DFT results

Within GGA-PBE, a (100) slab of Pt<sub>3</sub>In<sub>5</sub>Ga (I-4m2) (thickness t = 6.8 Å) is found to have an electron work function of 4.3 eV.
An ultrathin sheet of CdZnCl<sub>4</sub> (C2/m) (2L) was studied in HSE06@PBE, where its CBM depth below vacuum equals 3.5 eV.
In experiments on Bi2Se3 (R-3m), the formation enthalpy is -33.45 kcal/mol, or -0.2901 eV/atom (298 K, thermochemical measurement). Within PBE+D3(BJ), paraguanajuatite (bismuth selenide) is found to have a formation energy of -0.4 eV atom⁻¹.
Within GGA-PBE, P at the O position (next to 3 Cd and 1 Zn) in CdZnO<sub>2</sub> (R3m) (1 in every 14 substituted) is found to have an energy of substitution of 4.2 eV.
Experiment gives Si0.7Ge0.3 (alloy, amorphous) an optical gap of 1.55 eV (film, hydrogenated (a-Si1-xGex:H), glow discharge). Ga at the Si position (site 6 of 7) in Ge<sub>3</sub>Si<sub>7</sub> (Cm) (1 in every 21 substituted) was studied in GGA-PBEsol (remark: doubtful: the k-points may have missed a band edge, or a crossing of bands), where its computed widest gap in the density of states around E<sub>F</sub> equals 0.458 eV and its computed highest occupied to lowest unoccupied eigenvalue gap equals 0.000 eV.
Within PET-MAD-S 1.6 (machine-learned potential), SnGeSi<sub>8</sub>C<sub>10</sub> (P1) is found to have a G<sub>VRH</sub> of 164.4 GPa, an E<sub>VRH</sub> of 385.6 GPa, a frequency of the highest optical mode at Γ in the computed cell of 854.5 1/cm and a mixing energy relative to SnSi<sub>4</sub>C<sub>5</sub> and GeSi<sub>4</sub>C<sub>5</sub> in the Cm structure of 5.437 meV atom⁻¹.
Within SCAN, brucite MgH2O2 (P-3m1) is found to have a directionally averaged hole effective mass (harmonic mean) of 1.329 m₀.
BaCO<sub>3</sub> (barium carbonate) (R3m) was studied in DFT-LDA, where its computed band-gap energy equals 4.2 eV.
A neutral P monovacancy in Cs<sub>3</sub>P<sub>2</sub>Cl<sub>9</sub> (P-3m1) (28 atoms/cell) was studied in vdW-DF-C09 (remark: doubtful), where its net spin magnetic moment per cell equals 0.993 μB.
Within GGA-PBEsol, a CeCo₂Si₂(100) slab (I4/mmm, #139) (slab thickness = 5.8 Å) is found to have a γ<sub>surf</sub> of 2.2 J m⁻².
Co<sub>3</sub>Pt<sub>2</sub>Cu<sub>3</sub>Al<sub>8</sub> (Pmm2) was studied in LDA (VWN), where its density of electronic states g(E) within roughly 0.4 eV on either side of the Fermi level equals 0.413 states/eV per atom, its spin polarization near the Fermi level equals 0.34 % and its maximum site-projected spin moment equals 0.307 μB.
Experiment gives SiO2 (amorphous) a mean surface energy of 0.26 J/m² (296 K, total surface energy, anhydrous, heat of solution). Within GGA-PBE, a (110) slab of orthorhombic tridymite (silica) (C222<sub>1</sub>) (thickness t = 13.1 Å) (remark: doubtful: it includes the strain energy of another functional's geometry) is found to have a γ<sub>surf</sub> of 1.6 J m⁻².
A (11-20) slab of In<sub>2</sub>CS (P3m1) (thickness t = 3.8 Å) was studied in GGA-PBEsol, where its ionization energy equals 5.2 eV.
In3AlN4 (P3m1) was studied in GGA-PBE (remark: doubtful: it includes the strain energy of another functional's geometry), where its formation energy equals -0.2 eV atom⁻¹.
A (001) slab of LuNbO<sub>4</sub> (lutetium niobate) (P2/c) (thickness t = 5.2 Å) was studied in r²SCAN+rVV10, where its ionization energy equals 7.6 eV.
Within SevenNet-l3i5 (machine-learned potential), a neutral N self-interstitial in GaN (gallium nitride) (36-atom simulation cell, Ga-rich chemical potentials) is found to have a formation energy of 4.5 eV.
SnSi2CGe2 (P3m1) was studied in MACE-MPA-0 (machine-learned potential), where its formation energy equals 0.3 eV atom⁻¹.
Within GGA-PBEsol, neutral Ga on the Al site (site 3 of 3) in Al<sub>3</sub>GaO<sub>6</sub> (Cm) (30 atoms/cell) is found to have a mean outward displacement of first-shell atoms from the defect site of 0.060 Å and a maximum host-atom displacement of 0.070 Å.
A (311) slab of fluorite-type lanthanum dihydride (thickness t = 10.1 Å) was studied in GGA-PBEsol, where its γ<sub>surf</sub> equals 1.3 J m⁻².
Within GGA-PBEsol, the (11-20) surface of NaTaO3 (R3c) (5.5 Å film) is found to have a CBM depth below vacuum of 1.9 eV.
La at the Ca position in orthorhombic calcium hydride (1 in every 8 substituted) was studied in GGA-PBEsol, where its energy of substitution equals 0.7 eV.
Within GGA-PBEsol, a (11-20) slab of MnSb (manganese antimonide) (P6<sub>3</sub>/mmc) (thickness t = 6.0 Å) is found to have a mean NN distance of 2.658 Å, an extent of the slab's atomic coordinates along the surface normal of 4.089 Å and a min. internuclear distance of 2.631 Å.
Within GGA-PBE, Al substituting for Zn in MgZnSiO4 (I212121) (1 in 4) (remark: doubtful) is found to have a net spin magnetic moment per cell of 0.326 μB and a maximum site-projected spin moment of 0.049 μB.
Within GGA-PBE, a (010) slab of β-ruthenium tetraphosphide (thickness t = 13.2 Å) is found to have a CBM depth below vacuum of 5.0 eV.
Within GGA-PBEsol, a neutral Ge monovacancy in Ge<sub>3</sub>Si<sub>3</sub>N<sub>8</sub> (P-6) (28 atoms/cell) (remark: doubtful: the moment doesn't fit the electron count, so bands are partly filled on this k-mesh) is found to have a computed widest gap in the density of states around E<sub>F</sub> of 2.609 eV and a computed highest occupied to lowest unoccupied eigenvalue gap of 0.000 eV.
Within GGA-PBEsol, Al at the Zn position in ZnZrO<sub>3</sub> (zinc zirconate) (R3c) (1 in every 8 substituted) is found to have a computed widest gap in the density of states around E<sub>F</sub> of 3.624 eV and a computed highest occupied to lowest unoccupied eigenvalue gap of 0.000 eV.
Within SevenNet-l3i5+D3(BJ) (machine-learned potential), MgZn<sub>2</sub>CdO<sub>4</sub> (Pm) is found to have a V/N of 13 Å3/atom.
Ni at the Ru position in RuCoSi (P-62m) (dopant: Ni, 16.7%) was studied in GGA-PBE, where its density of electronic states g(E) within roughly 0.4 eV on either side of the Fermi level equals 1.059 states/eV per atom, its spin polarization near the Fermi level equals -22.27 %, its net spin magnetic moment per cell equals 6.925 μB and its maximum site-projected spin moment equals 1.053 μB.
As at the S position in a sheet of Hf<sub>3</sub>Se<sub>5</sub>S (1 in every 4 substituted) was studied in optB88-vdW, where its energy of substitution equals 2.7 eV.
The (010) surface of WGeSi (Cm) (4.6 Å film) was studied in GGA-PBEsol, where its electron work function equals 4.7 eV.
Ti at the Sc position (site 1 of 2) in ScAuSi (P-6m2) (dopant: Ti, 25%) was studied in GGA-PBEsol, where its density of electronic states g(E) within roughly 0.4 eV on either side of the Fermi level equals 0.349 states/eV per atom.
Within GGA-PBEsol, a (100) slab of Ga<sub>2</sub>O<sub>3</sub> (gallium oxide) (thickness ~12 Å, Al replacing the outermost Ga atoms) is found to have a CBM depth below vacuum of 4.2 eV.